An iridium-on-silicon substitution in Si$_2$CN$_4$ [Aea2] (doped with 12.5% iridium) was studied in r2SCAN+SOC, where its total magnetic moment per cell equals 0.948 μB, its largest local magnetic moment (spin contribution) equals 0.479 μB and its largest single-atom μ$_{orb}$ (magnitude) equals 0.094 μB.

Within DFT-PBEsol, C substituting for N (next to 3 B) in AlB4N5 [Imm2] (1 in 25) is found to have a total magnetic moment per cell of 1 μB and a largest local magnetic moment (spin contribution) of 0.266 μB.